We ran LDA on the polar Pca2₁ phase of HfO2 with 3.12 cat.% Be and compensating vacancies on 1.56% of O sites (biaxially strained (-2%) (111) film, one Hf31BeO63 special quasi-random supercell, monodomain state, direction 1 the long axis and direction 3 the polar axis, with P measured from fluorite) (remark: not checked against measurements) and found that its piezoelectric constant d33,f of a clamped film (along its normal) is -2.15 pm/V.